- isolated slab with 6 metal-atom layers built from bulk antipolar Pbca HfO2 in the (100) orientation, indexed with a = 10.0 Å, b = 5.2 Å, c = 5.0 Å, coverage of 3 H2O per 26 Å² on each surface: one-shot HSE06 on r²SCAN+rVV10 orbitals and geometries (remark: not checked against measurements; some molecules are loosely bound and turn easily; sensitive to the arrangement of H; the k-mesh can miss a band edge) electron affinity measured from the bulk E_C to the mean of the two surface vacuum levels 2.48 eV